At the HSE06 level, interstitial N next to interstitial O in 4H-SiC in P63mc (4H polytype, charge 0, spin 1/2, about Cs symmetry, nucleus: O with 1 C at 1.36 Å and 3 Si at 1.81 to 2.10 Å, part of the defect, 2.11 Å from the atom with the most spin) (remark: this charge is never the stable one) shows a principal component of A(¹⁷O) with the smallest absolute value of 7.63 MHz, an intermediate-magnitude principal value of the ¹⁷O hyperfine tensor of 8.37 MHz, a largest-magnitude principal value of the ¹⁷O hyperfine tensor of -35.2 MHz and an A_iso^core(¹⁷O) of 11.7 MHz.
According to HSE06, interstitial N (N_i) in β-Ga2O3 (charge 0, spin 1/2, about C1 symmetry, nucleus: O with 3 Ga at 1.83 to 1.95 Å, 2.74 Å from the atom with the most spin) has a principal component of A(¹⁷O) with the smallest absolute value of -6.12 MHz, an intermediate-magnitude principal value of the ¹⁷O hyperfine tensor of -6.24 MHz, a largest-magnitude principal value of the ¹⁷O hyperfine tensor of -12.7 MHz and an A_iso^core(¹⁷O) of 1.35 MHz.
According to HSE06, P on Al's site in α-Al2O3 in R-3c (charge -1, spin 1/2, about C3 symmetry, nucleus: O with 3 Al at 1.78 to 1.88 Å, 2.62 Å from the atom with the most spin, mean of 3 alike) has a principal component of A(¹⁷O) with the smallest absolute value of -13.9 MHz, an intermediate-magnitude principal value of the ¹⁷O hyperfine tensor of -14.0 MHz, a largest-magnitude principal value of the ¹⁷O hyperfine tensor of -26.9 MHz and an A_iso^core(¹⁷O) of 3.10 MHz.
At the HSE06 level, a C-for-O substitution (CO) in baddeleyite (O2Zr) (charge +1, spin 1/2, on the O site with 3 Zr at a mean 2.09 Å, about C1 symmetry, nucleus: O with 4 Zr at 2.12 to 2.30 Å, 2.6 Å from the atom with the most spin) (remark: this charge is never the stable one) shows a principal component of A(¹⁷O) with the smallest absolute value of -5.95 MHz, an intermediate-magnitude principal value of the ¹⁷O hyperfine tensor of -6.05 MHz, a largest-magnitude principal value of the ¹⁷O hyperfine tensor of -15.4 MHz and an A_iso^core(¹⁷O) of 2.07 MHz.